Simulation summary

| Formula | Symmetry | System | Functional | Energy of cleavage [J m-2] |
|---|---|---|---|---|
| HfZr2TiS8 | P2 | ultrathin sheet, 2-layer stack | r2SCAN+D3(BJ) | 0.37 |